DFT results

Task: estimate the DFT-r2SCAN result for calcite-type CdCO3.
Answer: vibrational Helmholtz free energy at 50 K 98 meV atom⁻¹, vibrational Helmholtz free energy at 100 K 96 meV atom⁻¹, vibrational Helmholtz free energy at 200 K 86 meV atom⁻¹, vibrational Helmholtz free energy at 298 K 69 meV atom⁻¹, vibrational Helmholtz free energy at 600 K -13 meV atom⁻¹ and vibrational Helmholtz free energy at 1000 K -172 meV atom⁻¹

Task: estimate the r2SCAN+U result for Ca5 Mn1 O6 (space group C2/m).
Answer: vibrational Helmholtz free energy at 50 K 54 meV atom⁻¹, vibrational Helmholtz free energy at 100 K 53 meV atom⁻¹, vibrational Helmholtz free energy at 200 K 44 meV atom⁻¹, vibrational Helmholtz free energy at 298 K 27 meV atom⁻¹, vibrational Helmholtz free energy at 600 K -65 meV atom⁻¹ and vibrational Helmholtz free energy at 1000 K -244 meV atom⁻¹

Q: What does r2SCAN+rVV10 give for Bi2 Pb2 Te5 (space group P-3m1)?
A: The vibrational Helmholtz free energy at 50 K is 12 meV atom⁻¹, the vibrational Helmholtz free energy at 100 K is 2 meV atom⁻¹, the vibrational Helmholtz free energy at 200 K is -34 meV atom⁻¹, the vibrational Helmholtz free energy at 298 K is -83 meV atom⁻¹, the vibrational Helmholtz free energy at 600 K is -276 meV atom⁻¹ and the vibrational Helmholtz free energy at 1000 K is -592 meV atom⁻¹.

Task: estimate the DFT-r2SCAN result for Ca1 O5 Ti2 (space group Pbam).
Answer: vibrational Helmholtz free energy at 50 K 70 meV atom⁻¹, vibrational Helmholtz free energy at 100 K 69 meV atom⁻¹, vibrational Helmholtz free energy at 200 K 62 meV atom⁻¹, vibrational Helmholtz free energy at 298 K 47 meV atom⁻¹, vibrational Helmholtz free energy at 600 K -32 meV atom⁻¹ and vibrational Helmholtz free energy at 1000 K -192 meV atom⁻¹

Q: What does r2SCAN+U give for CoMnAlO4 (space group P4122)?
A: The vibrational Helmholtz free energy at 50 K is 75 meV atom⁻¹, the vibrational Helmholtz free energy at 100 K is 74 meV atom⁻¹, the vibrational Helmholtz free energy at 200 K is 68 meV atom⁻¹, the vibrational Helmholtz free energy at 298 K is 56 meV atom⁻¹, the vibrational Helmholtz free energy at 600 K is -17 meV atom⁻¹ and the vibrational Helmholtz free energy at 1000 K is -167 meV atom⁻¹.

Task: estimate the r2SCAN+rVV10 result for Au1 Cs1 O1 (space group I4/mmm).
Answer: vibrational Helmholtz free energy at 50 K 34 meV atom⁻¹, vibrational Helmholtz free energy at 100 K 26 meV atom⁻¹, vibrational Helmholtz free energy at 200 K -1 meV atom⁻¹, vibrational Helmholtz free energy at 298 K -38 meV atom⁻¹, vibrational Helmholtz free energy at 600 K -192 meV atom⁻¹ and vibrational Helmholtz free energy at 1000 K -455 meV atom⁻¹

Q: What does DFT-r2SCAN give for Cu1 F1 O3 Sb1 (space group P-1)?
A: The vibrational Helmholtz free energy at 50 K is 66 meV atom⁻¹, the vibrational Helmholtz free energy at 100 K is 64 meV atom⁻¹, the vibrational Helmholtz free energy at 200 K is 54 meV atom⁻¹, the vibrational Helmholtz free energy at 298 K is 37 meV atom⁻¹, the vibrational Helmholtz free energy at 600 K is -52 meV atom⁻¹ and the vibrational Helmholtz free energy at 1000 K is -225 meV atom⁻¹.

Q: What does DFT-r2SCAN give for As1 F1 Hf1 O4 (space group C2/m)?
A: The vibrational Helmholtz free energy at 50 K is 73 meV atom⁻¹, the vibrational Helmholtz free energy at 100 K is 71 meV atom⁻¹, the vibrational Helmholtz free energy at 200 K is 62 meV atom⁻¹, the vibrational Helmholtz free energy at 298 K is 45 meV atom⁻¹, the vibrational Helmholtz free energy at 600 K is -40 meV atom⁻¹ and the vibrational Helmholtz free energy at 1000 K is -208 meV atom⁻¹.

Q: What does r2SCAN+rVV10 give for AlSb (space group P42/mnm)?
A: The vibrational Helmholtz free energy at 50 K is 35 meV atom⁻¹, the vibrational Helmholtz free energy at 100 K is 31 meV atom⁻¹, the vibrational Helmholtz free energy at 200 K is 11 meV atom⁻¹, the vibrational Helmholtz free energy at 298 K is -18 meV atom⁻¹, the vibrational Helmholtz free energy at 600 K is -151 meV atom⁻¹ and the vibrational Helmholtz free energy at 1000 K is -385 meV atom⁻¹.

Task: estimate the DFT-r2SCAN result for B6 Hf3 Ni20 (space group Fm-3m).
Answer: vibrational Helmholtz free energy at 50 K 49 meV atom⁻¹, vibrational Helmholtz free energy at 100 K 47 meV atom⁻¹, vibrational Helmholtz free energy at 200 K 35 meV atom⁻¹, vibrational Helmholtz free energy at 298 K 14 meV atom⁻¹, vibrational Helmholtz free energy at 600 K -90 meV atom⁻¹ and vibrational Helmholtz free energy at 1000 K -285 meV atom⁻¹

Task: estimate the DFT-r2SCAN result for Ga1 Ir1 Ru1 Ti1 (space group F-43m).
Answer: vibrational Helmholtz free energy at 50 K 36 meV atom⁻¹, vibrational Helmholtz free energy at 100 K 34 meV atom⁻¹, vibrational Helmholtz free energy at 200 K 19 meV atom⁻¹, vibrational Helmholtz free energy at 298 K -6 meV atom⁻¹, vibrational Helmholtz free energy at 600 K -125 meV atom⁻¹ and vibrational Helmholtz free energy at 1000 K -341 meV atom⁻¹

Task: estimate the r2SCAN+rVV10 result for monoclinic Fe3Se4.
Answer: vibrational Helmholtz free energy at 50 K 25 meV atom⁻¹, vibrational Helmholtz free energy at 100 K 21 meV atom⁻¹, vibrational Helmholtz free energy at 200 K -2 meV atom⁻¹, vibrational Helmholtz free energy at 298 K -35 meV atom⁻¹, vibrational Helmholtz free energy at 600 K -182 meV atom⁻¹ and vibrational Helmholtz free energy at 1000 K -436 meV atom⁻¹

Q: What does DFT-r2SCAN give for cubic TiC?
A: The vibrational Helmholtz free energy at 50 K is 84 meV atom⁻¹, the vibrational Helmholtz free energy at 100 K is 83 meV atom⁻¹, the vibrational Helmholtz free energy at 200 K is 79 meV atom⁻¹, the vibrational Helmholtz free energy at 298 K is 70 meV atom⁻¹, the vibrational Helmholtz free energy at 600 K is 8 meV atom⁻¹ and the vibrational Helmholtz free energy at 1000 K is -128 meV atom⁻¹.

Task: estimate the DFT-r2SCAN result for YNbN2 (space group P63/mmc).
Answer: vibrational Helmholtz free energy at 50 K 69 meV atom⁻¹, vibrational Helmholtz free energy at 100 K 68 meV atom⁻¹, vibrational Helmholtz free energy at 200 K 62 meV atom⁻¹, vibrational Helmholtz free energy at 298 K 48 meV atom⁻¹, vibrational Helmholtz free energy at 600 K -30 meV atom⁻¹ and vibrational Helmholtz free energy at 1000 K -189 meV atom⁻¹

Q: What does r2SCAN+rVV10 give for In2 Ni1 Se4 (space group P1)?
A: The vibrational Helmholtz free energy at 50 K is 25 meV atom⁻¹, the vibrational Helmholtz free energy at 100 K is 19 meV atom⁻¹, the vibrational Helmholtz free energy at 200 K is -5 meV atom⁻¹, the vibrational Helmholtz free energy at 298 K is -40 meV atom⁻¹, the vibrational Helmholtz free energy at 600 K is -192 meV atom⁻¹ and the vibrational Helmholtz free energy at 1000 K is -453 meV atom⁻¹.

Q: What does DFT-r2SCAN give for Ba1 O5 Pd1 Tb2 (space group P4/mbm)?
A: The vibrational Helmholtz free energy at 50 K is 52 meV atom⁻¹, the vibrational Helmholtz free energy at 100 K is 49 meV atom⁻¹, the vibrational Helmholtz free energy at 200 K is 36 meV atom⁻¹, the vibrational Helmholtz free energy at 298 K is 14 meV atom⁻¹, the vibrational Helmholtz free energy at 600 K is -93 meV atom⁻¹ and the vibrational Helmholtz free energy at 1000 K is -292 meV atom⁻¹.

Q: What does DFT-r2SCAN give for PdSn (space group Pnma)?
A: The vibrational Helmholtz free energy at 50 K is 22 meV atom⁻¹, the vibrational Helmholtz free energy at 100 K is 17 meV atom⁻¹, the vibrational Helmholtz free energy at 200 K is -8 meV atom⁻¹, the vibrational Helmholtz free energy at 298 K is -44 meV atom⁻¹, the vibrational Helmholtz free energy at 600 K is -200 meV atom⁻¹ and the vibrational Helmholtz free energy at 1000 K is -466 meV atom⁻¹.

Q: What does DFT-r2SCAN give for Al20 Ca1 Cr2 (space group Fd-3m)?
A: The vibrational Helmholtz free energy at 50 K is 44 meV atom⁻¹, the vibrational Helmholtz free energy at 100 K is 42 meV atom⁻¹, the vibrational Helmholtz free energy at 200 K is 31 meV atom⁻¹, the vibrational Helmholtz free energy at 298 K is 10 meV atom⁻¹, the vibrational Helmholtz free energy at 600 K is -96 meV atom⁻¹ and the vibrational Helmholtz free energy at 1000 K is -295 meV atom⁻¹.

Task: estimate the DFT-r2SCAN result for F6 Mg1 Ru1 (space group R-3).
Answer: vibrational Helmholtz free energy at 50 K 57 meV atom⁻¹, vibrational Helmholtz free energy at 100 K 56 meV atom⁻¹, vibrational Helmholtz free energy at 200 K 45 meV atom⁻¹, vibrational Helmholtz free energy at 298 K 26 meV atom⁻¹, vibrational Helmholtz free energy at 600 K -69 meV atom⁻¹ and vibrational Helmholtz free energy at 1000 K -253 meV atom⁻¹

Q: What does DFT-r2SCAN give for Fe1 Si1 W1 (space group F-43m)?
A: The vibrational Helmholtz free energy at 50 K is 51 meV atom⁻¹, the vibrational Helmholtz free energy at 100 K is 49 meV atom⁻¹, the vibrational Helmholtz free energy at 200 K is 39 meV atom⁻¹, the vibrational Helmholtz free energy at 298 K is 20 meV atom⁻¹, the vibrational Helmholtz free energy at 600 K is -77 meV atom⁻¹ and the vibrational Helmholtz free energy at 1000 K is -263 meV atom⁻¹.

Task: estimate the DFT-r2SCAN result for In1 O3 Sc1 (space group R-3).
Answer: vibrational Helmholtz free energy at 50 K 64 meV atom⁻¹, vibrational Helmholtz free energy at 100 K 63 meV atom⁻¹, vibrational Helmholtz free energy at 200 K 55 meV atom⁻¹, vibrational Helmholtz free energy at 298 K 40 meV atom⁻¹, vibrational Helmholtz free energy at 600 K -44 meV atom⁻¹ and vibrational Helmholtz free energy at 1000 K -211 meV atom⁻¹

Task: estimate the r2SCAN+rVV10 result for P1 S2 Sc1 Se2 (space group P-1).
Answer: vibrational Helmholtz free energy at 50 K 42 meV atom⁻¹, vibrational Helmholtz free energy at 100 K 38 meV atom⁻¹, vibrational Helmholtz free energy at 200 K 22 meV atom⁻¹, vibrational Helmholtz free energy at 298 K -4 meV atom⁻¹, vibrational Helmholtz free energy at 600 K -125 meV atom⁻¹ and vibrational Helmholtz free energy at 1000 K -344 meV atom⁻¹

Q: What does DFT-r2SCAN give for Al1 Ba1 Ca1 F7 (space group P2/c)?
A: The vibrational Helmholtz free energy at 50 K is 54 meV atom⁻¹, the vibrational Helmholtz free energy at 100 K is 51 meV atom⁻¹, the vibrational Helmholtz free energy at 200 K is 40 meV atom⁻¹, the vibrational Helmholtz free energy at 298 K is 19 meV atom⁻¹, the vibrational Helmholtz free energy at 600 K is -82 meV atom⁻¹ and the vibrational Helmholtz free energy at 1000 K is -272 meV atom⁻¹.

Q: What does r2SCAN+rVV10 give for Bi2 O2 Se1 (space group C2/c)?
A: The vibrational Helmholtz free energy at 50 K is 35 meV atom⁻¹, the vibrational Helmholtz free energy at 100 K is 29 meV atom⁻¹, the vibrational Helmholtz free energy at 200 K is 7 meV atom⁻¹, the vibrational Helmholtz free energy at 298 K is -26 meV atom⁻¹, the vibrational Helmholtz free energy at 600 K is -167 meV atom⁻¹ and the vibrational Helmholtz free energy at 1000 K is -412 meV atom⁻¹.